First-principles data

We ran DD-RSH-CAM on Pt at the Zn position in Zn4SeS3 (space group P-43m) (ordered phase of the alloy) and found that its zero-phonon transition energy for hole capture by the q = -1 defect is 2.16 eV, its reorganization energy for hole capture by the q = -1 defect is 0.67 eV, its average phonon energy for hole capture in charge state -1 is 19 meV, its lower limit of the Huang-Rhys parameter for hole capture at q = -1 is 35.9, its ΔEb (classical, nonradiative hole capture, q = -1) is 0.82 eV and its peak photon energy emitted if hole capture by the -1 charge state is radiative is 1.49 eV.